{"compound": "Sb3O4Br", "space_group": "P4/mmm", "method": "DFT (PBEsol)", "threshold energy for strong absorption (10 per micrometer) [eV]": 2.434, "power reflection coefficient at 589 nm [%]": 29.18, "refractive index at 589 nm": 3.340, "extinction coefficient κ (λ = 589 nm)": 0.176, "refractive index at 193 nm": 1.819, "extinction coefficient κ (λ = 193 nm)": 2.001}
{"compound": "Ca2HfS4", "space_group": "I4/mmm", "method": "r2SCANh", "threshold energy for strong absorption (10 per micrometer) [eV]": 2.837, "power reflection coefficient at 589 nm [%]": 22.44, "refractive index at 589 nm": 2.800, "extinction coefficient κ (λ = 589 nm)": 0.017, "refractive index at 193 nm": 1.891, "extinction coefficient κ (λ = 193 nm)": 1.478}
{"compound": "bismuth tantalate (BiTaO4)", "space_group": "C2, #5", "method": "DFT (r2SCAN)", "threshold energy for strong absorption (10 per micrometer) [eV]": 3.994, "power reflection coefficient at 589 nm [%]": 16.93, "refractive index at 589 nm": 2.398, "extinction coefficient κ (λ = 589 nm)": 0.000, "refractive index at 193 nm": 1.978, "extinction coefficient κ (λ = 193 nm)": 1.722}
{"compound": "Cl1 Cs2 O1 Rb1", "space_group": "P4/mbm, #127", "method": "DFT (PBEsol)", "threshold energy for strong absorption (10 per micrometer) [eV]": 3.172, "power reflection coefficient at 589 nm [%]": 9.935, "refractive index at 589 nm": 1.916, "extinction coefficient κ (λ = 589 nm)": 0.083, "refractive index at 193 nm": 2.088, "extinction coefficient κ (λ = 193 nm)": 0.798}
{"compound": "Mg4CdZnO6 (magnesium cadmium zinc oxide)", "space_group": "P-3m1, #164", "method": "B1WC", "threshold energy for strong absorption (10 per micrometer) [eV]": 4.673, "power reflection coefficient at 589 nm [%]": 8.795, "refractive index at 589 nm": 1.843, "extinction coefficient κ (λ = 589 nm)": 0.000, "refractive index at 193 nm": 1.990, "extinction coefficient κ (λ = 193 nm)": 0.410}
{"compound": "α-sodium aluminate", "method": "WC", "threshold energy for strong absorption (10 per micrometer) [eV]": 5.706, "power reflection coefficient at 589 nm [%]": 7.535, "refractive index at 589 nm": 1.757, "extinction coefficient κ (λ = 589 nm)": 0.000, "refractive index at 193 nm": 1.996, "extinction coefficient κ (λ = 193 nm)": 0.234, "lab value": "NaAlO2 (Pna21): refractive index 1.566 (at 589 nm)"}
{"compound": "ScCuO2 (scandium copper oxide)", "space_group": "C2/m, #12", "method": "DFT (PBEsol)", "remark": "doubtful: it relaxed to a cell whose proportions differ from the given one's by over 8%", "threshold energy for strong absorption (10 per micrometer) [eV]": 2.387, "power reflection coefficient at 589 nm [%]": 25.00, "refractive index at 589 nm": 3.000, "extinction coefficient κ (λ = 589 nm)": 0.033, "refractive index at 193 nm": 2.264, "extinction coefficient κ (λ = 193 nm)": 0.983}
{"compound": "Ca2 Li1 N1 S1", "space_group": "P4/mmm, #123", "method": "WC", "threshold energy for strong absorption (10 per micrometer) [eV]": 2.621, "power reflection coefficient at 589 nm [%]": 23.29, "refractive index at 589 nm": 2.858, "extinction coefficient κ (λ = 589 nm)": 0.142, "refractive index at 193 nm": 1.825, "extinction coefficient κ (λ = 193 nm)": 1.576}